Calculated properties

compound, symmetry, case, method, remark, result
IrPt2Al2, P-3m1, at 10 GPa, r²SCAN+rVV10, -, volume 14 A^3/atom
LaYO2H2, P-4m2, 2 + 2 superlattice, PBEsol, -, volume 13 A^3/atom
LaLiBi2, "P4/nmm, no. 129", -, HSE06, doubtful, density of states within about 0.2 eV of the Fermi energy 0.223 states/eV per atom
Hg5SSe4, "I-4m2, no. 119", on the lattice of Cd5SSe4, SOGGA, -, theoretical band-gap energy 0.0 eV